{"formula": "CaZn2Ga", "sg": "R-3m, #166", "xc": "r²SCAN", "formation energy [eV/atom]": -0.27}
{"formula": "CeNiAs2", "sg": "P4/nmm, #129", "xc": "PET-OMat-S (machine-learned potential)", "formation energy [eV/atom]": -0.90}